Simulation summary

| formula | space group | case | experiment | method | remark | result |
|---|---|---|---|---|---|---|
| YCo₂ | I4₁/amd, #141 | - | YCo2 (amorphous): saturation moment per atom = 1.07 μB (approximate, moment per Co atom) | r2SCAN | - | magnetic moment 0.74 μ_B/atom |
| CaLaThB₃N₆ | P1̄, #2 | - | - | HSE06 | - | theoretical minimum vertical gap between the valence and conduction bands 3.54 eV |
| GeV₂S₄ | P2₁/m, #11 | - | - | r2SCAN | - | volumetric mass density 3.60 g/cm3; atomization energy per atom 4.39 eV per atom |
| Ag₂Ir₂O₅ | P2/m, #10 | - | - | r2SCAN | - | average volume per atom 12.0 Å^3/atom |
| Sr₂Mo₂O₅ | C2/c, #15 | - | - | r2SCAN | - | magnetic moment 0.00 μ_B/atom |
| CaY₂HfSe₆ | C2/m, #12 | - | - | r2SCAN | - | formation energy from the elements -2.00 eV per atom |
| ZnGe(NH₃)₂S₃ | R3, #146 | start: r²SCAN | - | derived from DFT (r2SCAN) | - | r2SCAN mean-field band gap underlying one-shot GW 2.84 eV |
| InAlSnO5 | P63mc | - | - | r2SCAN+rVV10 | - | average volume per atom 11.0 Å^3/atom |
| LiNiMnRuO₆(0001) surface | R3, #146 | - | - | r2SCAN+U | - | surface energy γ 0.90 J/m2 |
| MoSbO4 | I41md | - | - | HSE06 | - | theoretical bandgap energy 0.20 eV |
| HfCr4 | P4/nmm | - | - | r2SCAN+rVV10 | - | formation energy from the elements 0.07 eV per atom |
| LiGaAl2As2Se2 | P-4m2 | light: 520, lifetime: 1, gap: HSE06, bands: semilocal, shift: -0.15 | - | AMSET (on r2SCAN's bands) | with an input set by hand | electron mobility in the cell 435.6 cm2/V·s; hole mobility μp in the solar cell 58.7 cm2/V·s |
| Mo₅O₁₄Cl₂ | Cm, #8 | - | - | r2SCAN+rVV10, harmonic | - | softest optical mode frequency at the Γ point (r2SCAN, negative for an unstable mode) 31 cm-1; r2SCAN frequency of the highest-lying Γ phonon before the LO-TO correction 1057 cm-1; DFT (r2SCAN) frequency of the lowest-lying period-doubling lattice mode (imaginary taken as negative) -108 cm-1; wavenumber of the largest imaginary mode at the r²SCAN level (written as negative, 0 if absent) -108 cm-1; highest r2SCAN phonon frequency 1060 cm-1 |
| Fe₃Ni | P4/mmm, #123 | - | - | r2SCAN | - | r²SCAN-calculated μ_0M_s 2.35 T; self-consistent anisotropy field Ba at the r2SCAN level -0.4 T; (BH)max upper limit (r2SCAN, self-consistent) 0 kJ/m³; self-consistent magnetic hardness factor κ at the r2SCAN level 0.00 |
| FePtTe₃ | Pc, #7 | - | - | r2SCAN | - | magnetic moment 0.00 μ_B/atom |
| Mn₂Al₂O₇(103) surface | P2/m, #10 | - | - | r2SCAN | - | surface energy γ 1.27 J/m2 |
| CaSc2Si2 | Pnma | no spin | - | r2SCAN | - | formation energy from the elements -0.55 eV per atom |
| Zn2N | R-3m | - | - | r2SCAN | - | average volume per atom 12.7 Å^3/atom |
| AlTaO4 | I41md | - | - | r2SCAN | - | K0 238 GPa |
| lithium zinc phosphide | P6₃/mmc, #194 | - | - | r2SCAN | - | formation energy from the elements -0.54 eV per atom |
| BaZrNbSe₅ | P1̄, #2 | - | - | r2SCAN | - | average volume per atom 29.2 Å^3/atom |
| Ba₄CoO₄S | P3m1, #156 | - | - | r2SCAN | - | formation energy from the elements -2.33 eV per atom |
| Mg₃SbP | C2/m, #12 | - | - | HSE06+D3 | - | theoretical minimum vertical gap between the valence and conduction bands 1.92 eV; volumetric mass density 3.17 g/cm3 |
| AlB4O6N | F-43m | - | - | r2SCAN | - | formation energy from the elements -2.56 eV per atom |